DFT results

NO adsorbate on the Al/Co-terminated CoAl(110) facet / r2SCAN+rVV10//rev-vdW-DF2 (remark: the same calculation in rev-vdW-DF2 missed its lab check; the slab's lower magnetic state isn't used) / adsorption energy E_ads (negative = bound) -2.72 eV / ΔE_f (vs. NH₃(g), H₂O(g), H₂(g)) 1.74 eV
4H-SiC (space group P63mc), Ti on Si's site next to a vacancy of Si, 4H polytype, charge -2, spin 1, on the hexagonal site of Si and the quasi-cubic site of Si, about Cs symmetry / r2SCAN on HSE06 geometries (remark: such values missed their lab check; not corrected for spin contamination; values under 150 MHz may be the supercell's) / ZFS parameter D (spin-spin only) 2066 MHz / magnitude of the transverse zero-field splitting from dipolar spin-spin coupling alone 19 MHz
an isolated pair of neutral Mn and Zr atoms, lowest electronic state found, head-on collision, by centre-of-mass energy / scalar-relativistic LDA (remark: not checked against measurements) / minimum interatomic separation R_min in a collision at 1000 eV 0.584 Å / minimum interatomic separation R_min in a collision at 3000 eV 0.4052 Å
Ge (Fd-3m) with N on 0.463% of the Ge sites (2.0×10²⁰ cm⁻³), periodic array of neutral dopants, at the undoped r2SCAN lattice, no spin-orbit coupling, conduction band edge taken at L / LAK on r2SCAN geometries (remark: not checked against measurements) / computed mean in-gap impurity-band position ⟨E_IB⟩ − E_VBM (minority spin) 0.51 eV / computed offset from the valence band maximum to the lower edge of the minority-spin in-gap dopant band 0.18 eV / computed top of the minority-spin in-gap impurity band relative to the VBM 0.59 eV / occupancy of the minority-spin in-gap impurity band 10 % / in-gap IB weight on N (minority spin, ↓) 9 % / fraction of the minority-spin in-gap impurity band localized on the nearest neighbors of N 27 %
the aqueous cleavage of the Si-N bond of SiF3-N(SiH3)2 (a cluster model of silicon nitride) by HF, 3 further explicit waters, etchant at 1 mol/L, associative path / ωB97M-V/SMD//B3LYP-D4 (remark: this method missed its lab check) / electronic energy of the entrance-channel complex relative to the separated-reactant asymptote -20.8 kJ/mol / electronic energy of TS1 (Si–F bond formation and 2 H transfers) relative to the separated reactants -22.1 kJ/mol / electronic energy of INT1 (adduct) relative to the isolated reactants -67.2 kJ/mol / electronic energy ΔE of the second TS (transfer of H) measured from the separated reactants -36.3 kJ/mol / INT2 (adduct) electronic energy relative to infinitely separated reactants -57.9 kJ/mol / relative electronic energy of TS3 (Si–O bond forming, separated reactants = 0) -50.5 kJ/mol
chromium–rhenium neutral-atom pair in isolation, lowest electronic state found, head-on collision, by centre-of-mass energy / scalar-relativistic Hartree-Fock (remark: not checked against measurements) / minimum interatomic separation R_min in a collision at 300 eV 0.844 Å / minimum interatomic separation R_min in a collision at 1000 eV 0.634 Å / minimum interatomic separation R_min in a collision at 3000 eV 0.4568 Å
gas-phase reaction SiH3Me + H2O → SiH2Me(OH) + H2 / transition-state theory on PBE0-D3(BJ) (remark: not checked against measurements; the barrier from the reactants' complex may be much higher) / log10 of the reaction frequency per molecule (s⁻¹) in 100 Pa of co-reactant at 200 °C -12.5 / log10 of the reaction frequency per molecule (s⁻¹) in 100 Pa of co-reactant at 300 °C -9.7 / log10 of the reaction frequency per molecule (s⁻¹) in 100 Pa of co-reactant at 400 °C -7.8
doubly H-occupied O vacancy in low-density a-InGaZnO₄, ρ = 5.24 g cm⁻³, mean over sites / HISS (remark: a learned potential made the glass; not checked against measurements) / ΔE_r per H, empty vacancy (charge 0) + H₂(g) → filled vacancy (charge 0), Fermi level at the conduction-band minimum, negative = exothermic -0.04 eV / ΔE_r per H, empty vacancy (charge +2) + H₂(g) → filled vacancy (charge 0), Fermi level at the conduction-band minimum, negative = exothermic -0.55 eV
gaseous Zr(NHMe)(OMe)3, name: trimethoxo(methylamido)zirconium / ωB97X-D3(BJ) / Hirshfeld atomic charge of Zr 0.82 e / Hirshfeld charge on the methylamido ligand -0.17 e / stockholder (Hirshfeld) charge per MeO ligand -0.21 e
near-interface oxygen vacancy in a-ZrO₂/a-Al₂O₃, 0.5 Å into the amorphous Al2O3 from interface 2, at a site bonded to 2 Al + 1 Zr / DFT-r2SCAN (remark: one site in one model; the same calculation in HSE06 missed its lab check) / (+1/0) charge transition level above the VBM of amorphous ZrO₂ 2.49 eV
gas-phase dissociation NEt2⁺ (rearranged) → CH3CHNCH2CH3 + H⁺, parent molecule: diethylaminyl radical / ωB97M-V//ωB97X-D3(BJ) (remark: not checked against measurements) / energy change on dissociation at 0 K 9.63 eV
a-In-Ga-O (cation ratio In:Ga = 1:2), O atom (bonded to 1 In and 2 Ga; 3.31 Å from the defect) at interstitial H (charge +1; as a hydroxyl; nearest metals Ga at 2.5 Å, Ga at 2.6 Å, In at 2.7 Å, Ga at 2.7 Å and In at 2.9 Å) / DFT-r2SCAN (remark: not checked against measurements; a learned potential made the glass; includes a lasting rearrangement of the glass; without the cell's charged background, about 0.2 eV higher per unit of positive charge; with the core hole its sign may differ) / initial-state ΔBE(O 1s) vs. the O mean in the defect-free film 0.02 eV / initial-state ΔBE(O 1s) vs. the same atom without the defect 0.00 eV
Ga-substituted wurtzite Al₀.₇₅Sc₀.₂₅N (16.7% cation-site substitution), (0001) film at +2% biaxial strain, one quasi-random Al28Sc12Ga8N48 cell, single domain / DFT-PBEsol (remark: the same calculation in r2SCAN+rVV10 missed its lab check) / out-of-plane d33,f of a substrate-clamped film 14.30 pm/V
N-doped amorphous Ga-Zn-O (one N_O, Ga:Zn = 1:2), at an O site originally bonded to Zn at 1.90 Å, Zn at 1.92 Å, Zn at 1.95 Å, Zn at 2.04 Å / DFT-r2SCAN (remark: a learned potential made the glass; not checked against measurements, and a related check on crystals missed; a single hole may be bound too weakly; one site in one model) / effective U of the defect 0.71 eV
hydroxylated monoclinic HfO₂ (-111) facet with 2.3 terminal OH and 2.3 μ-OH groups per nm², C atom (bonded to 2 H, O and C; one of 3 alike) of intact adsorbed (3-aminopropyl)triethoxysilane, coverage 0.76 per nm² / r2SCAN+rVV10 (remark: partly dissociated, with a bond stretched by over 18%; a bond of the surface opens) / shortest C-H bond distance 1.09 Å / longest C-H bond distance 1.11 Å / C–O bond length 1.41 Å / r(C-C) 1.51 Å / height relative to the topmost heavy atom of the surface before adsorption 1.4 Å
silicon vacancy close to the Si(001)/Si₃N₄ interface, 9.3 Å into the Si from interface 2, at a site bonded to 4 Si, Fermi level at the VBM of Si, against Si / DFT-HSE06 (remark: one site in one model; a nearby site is lower; a lower state of another sort isn't counted; the defect moves or rebonds away from this site; not checked against measurements) / formation energy for a defect charge of -1 4.86 eV
Mo(CO)₆ on amorphous SiO₂ with 4.1 OH/nm², coverage 0.69 per nm², intact / r2SCAN+rVV10 (remark: this method missed its lab check; one small patch, and a learned potential made the glass; the surface is metastable, as it has a lower form) / adsorption energy (negative if bound) -0.76 eV
Mg-substituted wurtzite ZnO (50% cation-site substitution), (0001) film at 0% biaxial strain, one quasi-random Zn24Mg24O48 cell, uniform polarization reversal through the layered hexagonal structure / DFT-r2SCAN (remark: not checked against measurements) / polarization switching barrier 177.3 meV per formula unit / energy of the polarization-reversed state with respect to the starting state, for a fixed dopant arrangement 0.0 meV per formula unit
Ga/Nb co-doped tetragonal HfO₂ (P42/nmc) with 12.5% Ga and 12.5% Nb on the cation sites, stress-free, one quasi-random Hf24Ga4Nb4O64 cell / DFT (LDA) (remark: not checked against measurements; the tetragonal cell is distorted, and is tetragonal only on average) / computed energy band gap (counting any defect levels) 3.23 eV
gas-phase dissociative ionization e⁻ + SnH2Ph → SnH2 + Ph⁺ + 2 e⁻ / ωB97M-V//ωB97X-D3(BJ) (remark: not checked against measurements) / thermodynamic threshold energy at 0 K 10.24 eV
m-ZrO₂, Si-for-Zr substitution adjacent to the H interstitial (Si(Zr)–Hᵢ), charge -1, C1 symmetry, atom: the defect's Si, with 1 H, 3 O and 1 Zr as neighbours / DFT-r2SCAN / single-atom spring constant k_max along the stiffest direction with all other atoms clamped 50.1 eV/Å² / self-force constant along the middle principal axis with the rest of the lattice frozen 42.1 eV/Å² / smallest eigenvalue of the on-site force-constant matrix with all other atoms held fixed 34.0 eV/Å²
AlBr2Cl adsorbed on Al-terminated Al3Ta(110) / optB88-vdW//rev-vdW-DF2 (remark: the same calculation in rev-vdW-DF2 missed its lab check) / adsorption energy E_ads (negative = bound) -2.37 eV / ΔE_form (ref. Al(s), HBr(g), HCl(g), H₂(g)) -5.64 eV
electron-impact cracking of LuOCl gas to LuCl⁺ + O + 2e⁻ / CCSD(T)//ωB97X-D3(BJ) (remark: not checked against measurements) / thermodynamic threshold energy at 0 K 12.57 eV
polar o-HfO₂ with 3.12% of the cations replaced by Ca and 1.56% of the O sites left vacant as compensation, (111) film at -3% biaxial strain, one quasi-random Hf31CaO63 cell, uniform polarization reversal with oxygen crossing the cation planes, through Pbcm / r2SCAN+rVV10 (remark: not checked against measurements) / polarization switching barrier 137.4 meV per formula unit / energy of the polarization-reversed state with respect to the starting state, for a fixed dopant arrangement 0.8 meV per formula unit / spontaneous polarisation along c, taken as half the switched charge 64.5 μC cm⁻² / out-of-plane spontaneous polarization 38.9 μC cm⁻²
BN (space group F-43m), Zr on B's site, with the pure elements as reservoirs / DFT-HSE06 (remark: not converged with the cell's size; a hybrid suits this metal reservoir poorly; not checked against measurements) / formation energy at the VBM for charge state 0 10.39 eV
hydroxylated α-Al2O3(0001), with 15.3 bridging OH per nm², Al atom (bonded to O and 2 C, and to O of the surface) of intact adsorbed AlMe2(OiPr), coverage 0.73 per nm² / HSE06 ΔSCF on r2SCAN+rVV10 geometries (remark: its lab check passed, but had no case like this; its calibration, in a metal, may not carry over) / Al 2p3/2 XPS binding energy referred to the vacuum level of the surface before adsorption and calibrated to a single measured peak 77.14 eV
Co segregated at the Σ5 (310)[001] symmetric tilt grain boundary in fcc Ir, substituting for Ir 1.8 Å from the boundary plane, one solute atom per 0.94 nm² / DFT-r2SCAN (remark: this method missed its lab check) / energy change on moving the solute from a substitutional site in bulk Ir to the segregation site -0.04 eV
Ir(CH2CCH2) adsorbed on Si-terminated IrSi(011) (axes b < a < c) / optB88-vdW//rev-vdW-DF2 (remark: the same calculation in rev-vdW-DF2 missed its lab check) / formation energy w.r.t. Ir(s) + CH₄(g) + H₂(g) 3.44 eV
ZrCp(NMe2)3 adsorbed on Si(100)-(2×1), with one OH and one H on each dimer, and every OH on the same side of the row, coverage 0.85 per nm², intact / ωB97M-V//r2SCAN+rVV10 (remark: not checked against measurements; at best metastable, as a reacted form is lower in r2SCAN+rVV10) / adsorption energy (negative if bound) -1.03 eV
bare MgO(100), reaction Mg* + CF3COOH(g) → Mg(CF3COO)* + H* (on O) at a top Mg atom (originally bonded to 5 O), 1.41 nm² cell / r2SCAN+rVV10 (remark: not checked against measurements) / reaction energy of ligand uptake -2.06 eV
gaseous SiF2ClBr⁻, doublet, anion of: bromochlorodifluorosilane / ωB97X-D3(BJ) / centre-to-ligand Si–F distance 1.622 Å / d(Si–Cl) 2.226 Å / d(Si–Br) 2.472 Å / Br-Si-Cl bond angle 160 deg / Br-Si-F bond angle 96 deg / Cl-Si-F bond angle 97 deg
hcp Ru (11-21)[1-100] symmetrical tilt grain boundary containing C, interstitial, 1.19 solute atoms per nm² / DFT-r2SCAN / d_min(C-Ru) 1.94 Å / Bader charge on the carbon solute -0.87 e / expansion normal to the boundary relative to the clean boundary 0.06 Å